Computed values

Q: What does r²SCAN give for Hf6MnRu5 [Immm]?
A: The dNN(Hf–Mn) is 2.75 angstrom and the dNN(Hf–Ru) is 2.77 angstrom.

Q: What does r²SCAN give for Ta6Mo5Cr [#71]?
A: The dNN(Ta–Mo) is 2.75 angstrom and the dNN(Ta–Cr) is 2.79 angstrom.

Task: estimate the r²SCAN result for Na3Hg2 [#136].
Answer: shortest Hg–Hg bond length 2.98 angstrom, dNN(Na–Hg) 3.07 angstrom and shortest Na–Na bond length 3.13 angstrom

Task: estimate the r²SCAN result for SrPd5Ge3 [Cmcm].
Answer: dNN(Pd–Ge) 2.39 angstrom and dNN(Sr–Ge) 3.38 angstrom

Task: estimate the r2SCAN+rVV10 result for KCuPuBr5 [#15].
Answer: dNN(Cu–Br) 2.42 angstrom, dNN(Pu–Br) 2.87 angstrom and dNN(K–Br) 3.23 angstrom

Task: estimate the r2SCAN+rVV10 result for C10H16BrN2S4Sb [#2].
Answer: dNN(H–C) 1.09 angstrom, dNN(N–C) 1.31 angstrom, dNN(C–S) 1.70 angstrom, dNN(Sb–S) 2.49 angstrom and dNN(H–Br) 2.72 angstrom

Q: What does r2SCAN+rVV10 give for BaCaEuSb2 [#36]?
A: The dNN(Ca–Sb) is 3.01 angstrom, the dNN(Eu–Sb) is 3.35 angstrom and the dNN(Ba–Sb) is 3.60 angstrom.

Q: What does r²SCAN give for RbTh2(PO4)3 [C2/c]?
A: The dNN(P–O) is 1.52 angstrom, the dNN(Th–O) is 2.36 angstrom and the dNN(Rb–O) is 2.86 angstrom.

Q: What does r²SCAN give for HfCoPtZn [#216]?
A: The dNN(Co–Zn) is 2.70 angstrom, the dNN(Hf–Co) is 2.70 angstrom and the dNN(Hf–Pt) is 2.70 angstrom.

Q: What does r²SCAN give for Rb4CuHg3F12 [#139]?
A: The dNN(Cu–F) is 1.93 angstrom, the dNN(Hg–F) is 2.13 angstrom and the dNN(Rb–F) is 3.13 angstrom.

Q: What does r2SCAN+rVV10 give for KYSnBr6 [#163]?
A: The dNN(Y–Br) is 2.80 angstrom, the dNN(Sn–Br) is 2.97 angstrom and the dNN(K–Br) is 3.24 angstrom.

Task: estimate the r2SCAN+U result for Mn4O7F [P1].
Answer: dNN(Mn–O) 1.82 angstrom and dNN(Mn–F) 1.96 angstrom

Q: What does r²SCAN give for ScMgHfFe [P4mm]?
A: The dNN(Hf–Fe) is 2.65 angstrom, the dNN(Sc–Fe) is 2.80 angstrom and the dNN(Mg–Hf) is 3.19 angstrom.

Task: estimate the r2SCAN+rVV10 result for CsRb2TeF [#123].
Answer: dNN(Rb–F) 2.78 angstrom, dNN(Cs–F) 2.83 angstrom and dNN(Cs–Te) 3.92 angstrom

Q: What does r²SCAN give for Ca2AuN [#166]?
A: The dNN(Ca–N) is 2.43 angstrom and the dNN(Ca–Au) is 3.11 angstrom.

Task: estimate the r2SCAN+rVV10 result for C11H10Br2O3 [#4].
Answer: dNN(H–O) 0.97 angstrom, dNN(C–H) 1.08 angstrom, dNN(C–O) 1.22 angstrom, shortest C–C bond length 1.33 angstrom and dNN(C–Br) 1.87 angstrom

Q: What does r²SCAN give for Ca2Ni3ZnAs4 [P-4m2]?
A: The dNN(Ni–As) is 2.35 angstrom, the dNN(Zn–As) is 2.51 angstrom and the dNN(Ca–As) is 3.14 angstrom.

Q: What does r²SCAN give for Pd12AgBi3 [#123]?
A: The dNN(Pd–Bi) is 2.78 angstrom, the dNN(Pd–Ag) is 2.81 angstrom and the shortest Pd–Pd bond length is 2.81 angstrom.

Q: What does r²SCAN give for CaMg2Cu [#63]?
A: The dNN(Mg–Cu) is 2.76 angstrom and the dNN(Ca–Cu) is 3.02 angstrom.

Task: estimate the r²SCAN result for LiBiCu2F8 [#97].
Answer: dNN(Cu–F) 1.90 angstrom, dNN(Li–F) 2.31 angstrom and dNN(Bi–F) 2.35 angstrom

Task: estimate the r²SCAN result for CeZnGa [#194].
Answer: dNN(Zn–Ga) 2.58 angstrom and dNN(Ce–Zn) 3.22 angstrom

Task: estimate the r²SCAN result for CoSbS3 [Pnma].
Answer: dNN(Co–S) 2.24 angstrom and dNN(Sb–S) 2.51 angstrom

Task: estimate the r²SCAN result for SrNiN [#62].
Answer: dNN(Ni–N) 1.76 angstrom and dNN(Sr–N) 2.62 angstrom

Q: What does r2SCAN+rVV10 give for Li4IBr2Cl [#31]?
A: The dNN(Li–Cl) is 2.36 angstrom, the dNN(Li–Br) is 2.51 angstrom and the dNN(Li–I) is 2.74 angstrom.

Task: estimate the r2SCAN+U+rVV10 result for Rb2NaCu2Cl6 [#12].
Answer: dNN(Cu–Cl) 2.18 angstrom, dNN(Na–Cl) 2.72 angstrom and dNN(Rb–Cl) 3.27 angstrom

Q: What does r²SCAN give for MgNi3Si6 [#166]?
A: The dNN(Ni–Si) is 2.28 angstrom and the dNN(Mg–Ni) is 2.66 angstrom.

Task: estimate the r²SCAN result for TiRh6In5 [#65].
Answer: dNN(Rh–In) 2.71 angstrom and dNN(Ti–Rh) 2.71 angstrom

Task: estimate the r²SCAN result for CaY2In3 [#123].
Answer: dNN(Y–In) 3.25 angstrom and dNN(Ca–In) 3.29 angstrom

Q: What does r2SCAN+rVV10 give for RbPuGe2Cl8 [#2]?
A: The dNN(Ge–Cl) is 2.29 angstrom, the dNN(Pu–Cl) is 2.68 angstrom and the dNN(Rb–Cl) is 3.17 angstrom.

Q: What does r²SCAN give for Rh2B [#43]?
A: The dNN(Rh–B) is 2.09 angstrom.

Q: What does r²SCAN give for V6SnSi [Pm-3]?
A: The shortest V–V bond length is 2.24 angstrom, the dNN(V–Si) is 2.65 angstrom and the dNN(V–Sn) is 2.73 angstrom.

Task: estimate the r²SCAN result for Y5Co2Au2 [#2].
Answer: shortest Co–Co bond length 2.17 angstrom, dNN(Y–Co) 2.87 angstrom and dNN(Y–Au) 2.93 angstrom